[PBEsol+DMFT] Y2AlCo2Ir in C2/m: largest lasting moment of a d shell in the paramagnet = 0.307 μB, largest instantaneous moment of a d shell = 1.459 μB, mass enhancement of the quasiparticles = 1.387
[PBEsol] K6Na6Pt6SbTe11 in Cm: largest spin moment on one atom = 0.203 μB
[r2SCAN] In3NAsSb in Cm, no. 8, (010) facet, slab thickness = 8.2 Å: mean distance to the nearest neighbour = 2.327 Å, distance between the film's outermost nuclei = 7.392 Å, shortest distance between two atoms = 2.074 Å
[r2SCAN] TiCo2P2 in I4/mmm, no. 139: net magnetic moment = 0.3 μB per atom
[PBEsol] BaHAt in P4/nmm, no. 129, (100) facet, slab thickness = 9.4 Å: electron affinity = 1.7 eV
[HSE06] LuAP (LuAlO3) in Imma, no. 74, neutral Li(i), 40-atom host supercell: calculated widest gap near the Fermi level = 5.490 eV, calculated gap between filled and empty levels = 0.164 eV, net spin moment of the cell = 1 μB, largest spin moment on one atom = 0.113 μB
[r2SCAN] Pt4Ag, thin film exposing the (101) face, thickness ≈ 10 Å, indexed as {531} in the underlying cubic cell, Ni substituted for the outermost Pt (remark: doubtful): work function = 4.7 eV
[HSE06] LaScAl2O6 in P4/mmm: calculated band gap = 3.4 eV